r²SCAN+rVV10 gives initially bare α-Al2O3(1-102), after replacing 4.1 O per nm² by 2 Cl each (1.22 nm² cell) (remark: a rebuilt layer, which a real surface needn't reach) a number of broken back bonds in the cell of 12.